DFT results

When monoclinic CdSnSbP (Cc) is calculated with r²SCAN+rVV10, the distance to the next valence band is 0.11 eV.
When orthorhombic BaCu6Ge2S8 (Pbcm) is calculated with HSE06, the calculated band gap is 2.09 eV.